Simulation summary

- Ba5V5O14 (space group P-3m1), Ti substituting for V (site 2 of 3), 1 in 5: DFT-LDA (remark: doubtful: it includes the strain energy of another functional's geometry) substitution energy -1.72 eV
- Mo2Nb2S7Se (space group P3m1), bromine atom occupying a sulfur lattice site (site 1 of 7), site fraction 1/21: PET-OMAD-S (machine-learned potential) (remark: doubtful: it includes the strain energy of another functional's geometry) substitution energy -0.29 eV
- RhSnS (space group P-1), Sb substituting for S, 1 in 12: DFT-LDA (remark: doubtful: it includes the strain energy of another functional's geometry) substitution energy 1.38 eV
- NiAs-type PtSn, gold atom occupying a tin lattice site, site fraction 1/16: AM05 (remark: doubtful: it includes the strain energy of another functional's geometry) substitution energy 1.36 eV
- YbOBr (space group P4/nmm), Cl substituting for Br, 1 in 8: MACE-MPA-0+D3(BJ) (machine-learned potential) (remark: doubtful: it relaxed to a cell whose proportions differ from the given one's by over 8%) substitution energy -0.16 eV
- CuPt7 (space group Fm-3m), magnesium atom occupying a platinum lattice site (next to 2 Cu and 10 Pt), site fraction 1/28: vdW-DF2 (remark: doubtful: it includes the strain energy of another functional's geometry) substitution energy -2.49 eV
- zinc-blende CdSe (space group F-43m), Hg substituting for Cd, 1 in 16: r2SCAN meta-GGA substitution energy 1.04 eV
- Hf3NZn3 (space group Fd-3m), yttrium atom occupying a hafnium lattice site, site fraction 1/12: BEEF-vdW (remark: doubtful: it includes the strain energy of another functional's geometry) substitution energy 0.26 eV
- silver tetracyanoborate (space group P-43m), chlorine atom occupying a carbon lattice site, site fraction 1/12: HSE06 hybrid DFT substitution energy 3.11 eV
- CCsFO3Sr (space group Amm2), lanthanum atom occupying a strontium lattice site, site fraction 1/4: HSE06 hybrid DFT (remark: doubtful: it includes the strain energy of another functional's geometry) substitution energy 1.97 eV
- strontium dialuminate (space group C2/c), rubidium atom occupying a strontium lattice site, site fraction 1/4: PET-OMat-S (machine-learned potential) substitution energy 4.10 eV
- Sc4ZnZr (space group P4/mmm), gold atom occupying a zinc lattice site, site fraction 1/4: r2SCAN+SOC substitution energy -0.91 eV